DFT results

* monoclinic Cu3ZnInSnO6 in C2: HSEsol magnetic moment 0.0 μB per atom
* trigonal Na2PdC2 in P-3m1: r2SCAN+rVV10 magnetic moment 0.0 μB per atom
* triclinic Ir6Pt2B8Br3 in P-1: r2SCAN meta-GGA magnetic moment 0.0 μB per atom
* hexagonal Mg2Zr3Sb3 in P6_3/mcm: r2SCAN+rVV10 magnetic moment 0.0 μB per atom
* orthorhombic Nb7O8 in Cmmm: r2SCAN meta-GGA magnetic moment 0.0 μB per atom
* orthorhombic Sb2Se3 in Pnma: r2SCAN+rVV10 magnetic moment 0.0 μB per atom
* tetragonal ScNi2P2 in I4/mmm: r2SCAN meta-GGA magnetic moment 0.0 μB per atom
* monoclinic Ba4Ge3O10 in P2/c: r2SCAN meta-GGA magnetic moment 0.0 μB per atom
* SnGe2Si in I-42d: HSE06 hybrid DFT magnetic moment 0.0 μB per atom
* cubic RuZn2H6 in Fm-3m: r2SCAN meta-GGA magnetic moment 0.0 μB per atom
* Sc2WO6 in P212121: r2SCAN meta-GGA magnetic moment 0.0 μB per atom
* RbBaZrTaO6 in Cmcm: r2SCAN meta-GGA magnetic moment 0.0 μB per atom
* rhombohedral TiV4O12 in R-3: r2SCAN+U magnetic moment 0.0 μB per atom
* rhombohedral La4Os12Ir3As49 in R-3: r2SCAN meta-GGA magnetic moment 0.0 μB per atom
* cubic AcP in Fm-3m: HSE06 hybrid DFT magnetic moment 0.0 μB per atom
* CaMnGeO4 in Pnma: r2SCAN meta-GGA magnetic moment 0.0 μB per atom
* monoclinic Sr4CuO6 in C2/c: r2SCAN meta-GGA magnetic moment 0.0 μB per atom
* monoclinic Zn2Be8PoTe9 in Pm: r2SCAN+rVV10 magnetic moment 0.0 μB per atom
* orthorhombic CsAsS3 in Cmce: r2SCAN+rVV10 magnetic moment 0.0 μB per atom
* Ca8As2S5 in Cmc21: r2SCAN meta-GGA magnetic moment 0.0 μB per atom
* rhombohedral InTe in R3m: r2SCAN+rVV10 magnetic moment 0.0 μB per atom
* orthorhombic BaSrSc6Ti2Os6Sb2 in Pmm2: r2SCAN meta-GGA magnetic moment 0.0 μB per atom
* Na2CuSbS4 in I-4: HSE06 hybrid DFT magnetic moment 0.0 μB per atom
* cubic Li3Au in Fm-3m: r2SCAN meta-GGA magnetic moment 0.0 μB per atom